Calculated properties

According to GGA-PBEsol, W2NbAl5 in I4/mmm has a lowest zone-center optical phonon frequency (negative if imaginary) of 97.93 1/cm.
At the N12 level, YGeTaO$_{6}$ in P312 shows a bulk modulus B$_{0}$ of 168 GPa.
According to GGA-PBEsol, Ta$_{2}$MnIr$_{2}$NiZn$_{2}$ in P-4m2 has a density of states within about 0.2 eV of the Fermi energy of 0.421 states/eV per atom.
At the LAK level, Lu₂NiIrAl₄ in Amm2 (biaxial ε∥ = +3%, (010) plane) shows a density of states within about 0.2 eV of the Fermi energy of 0.445 states/eV per atom.